Computed values

- Rh2MnS4 [#227]: vdW-DF2 lowest optical-branch frequency at the BZ center (negative for an imaginary mode) 118.8 cm-1
- ScKTe2 [#166]: AM05 lowest optical-branch frequency at the BZ center (negative for an imaginary mode) 90.27 cm-1
- SnMg6Ba2Si2 [#8]: SevenNet-l3i5 (machine-learned potential) lowest optical-branch frequency at the BZ center (negative for an imaginary mode) 43.70 cm-1
- ZnCaAs [#12]: SevenNet-l3i5+D3(BJ) (machine-learned potential) lowest optical-branch frequency at the BZ center (negative for an imaginary mode) 93.45 cm-1
- Ca4P2BrI [#166]: PET-MAD-S 1.6 (machine-learned potential) lowest optical-branch frequency at the BZ center (negative for an imaginary mode) 49.62 cm-1
- ZnPbSSe [#8]: MACE-MPA-0 (machine-learned potential) lowest optical-branch frequency at the BZ center (negative for an imaginary mode) 33.07 cm-1
- Ni9Fe2Ge [#123]: PBEsol lowest optical-branch frequency at the BZ center (negative for an imaginary mode) 109.5 cm-1
- CdNi2Sc3 [#123]: PBEsol lowest optical-branch frequency at the BZ center (negative for an imaginary mode) 81.49 cm-1